DFT results

[PBEsol+D3(BJ)] Ba₃SiO (space group Imma) (remark: doubtful: it includes the strain energy of another functional's geometry): E_form = -1.5 eV atom⁻¹
[PET-MAD-S 1.6 (machine-learned potential)] Ag₂Ba₂SeTeF₂ (space group P4mm), ε_biax = -1.5% in the (100) plane: cell volume per atom = 23 Å³/atom
[r2SCAN] Ti₂SiN (space group R3̄m) (remark: without LO-TO splitting): ω_max(Γ) = 609 cm-1
[r2SCAN] AsNO (space group P3₂): lowest optical phonon frequency at Γ (imaginary shown as negative) = 139.8 cm-1, orientationally averaged electronic relative permittivity εr,∞ = 4.134, directionally averaged long-wavelength refractive index = 2.033, linear birefringence (e-ray index minus o-ray index) = 0.062
[HSE06] Cs3RbAs4H4 (space group P1), at 1 GPa (remark: without LO-TO splitting): ω_max(Γ) = 2039 cm-1
[HSE06] MgIrZn2 (space group I4/mmm): cell volume per atom = 14 Å³/atom
[r2SCAN] ZrPdAg2 (space group I4/mmm): lowest optical phonon frequency at Γ (imaginary shown as negative) = 109.3 cm-1, basal-plane ρe-ph at room temperature = 40.15 μΩ cm, c-axis resistivity due to electron-phonon scattering at room temperature = 127.5 μΩ cm, electron-phonon mass enhancement parameter λ = 0.589, electron mean free path (EMFP) at room temperature = 4.836 nm
[SevenNet-0 (machine-learned potential)] HfV2WN4 (space group Pmm2) (remark: doubtful: it relaxed to a cell whose proportions differ from the given one's by over 8%): E_form = -1.0 eV atom⁻¹
[HSE06] Os₃As₂ (space group P3̄m1): calculated electronic band gap = 0.0 eV
[rev-vdW-DF2] Co₂CaAs₂ (space group P3̄m1) (remark: doubtful: it includes the strain energy of another functional's geometry): E_form = -0.5 eV atom⁻¹
[r2SCAN+D3(BJ)-ATM] Sn₂ZrS₃Se₃ (space group P3m1) (remark: without LO-TO splitting): ω_max(Γ) = 331 cm-1
[PBEsol] ordered PbSe₀.₈Te₀.₂ (space group R3m): E_form = -0.4 eV atom⁻¹
[r2SCAN] Cu (space group Fm3̄m), ε_biax = +0.5% in the (110) plane: electron-phonon resistivity at 300 K = 2 μΩ cm [measured: unstrained Cu (fcc, Fm-3m): resistivity = 1.7 μΩ cm (bulk)]
[optB88-vdW] GaNiTa (space group F4̄3m), ε_biax = -1% in the (001) plane (remark: without LO-TO splitting): ω_max(Γ) = 271 cm-1
[LDA] Co₂CaSi₂ (space group I4/mmm): cell volume per atom = 14 Å³/atom
[SevenNet-l3i5 (machine-learned potential)] CuAu-ordered CuInTe₂ (space group P4̄m2): highest Γ-point phonon frequency of the simulation cell = 166.4 cm-1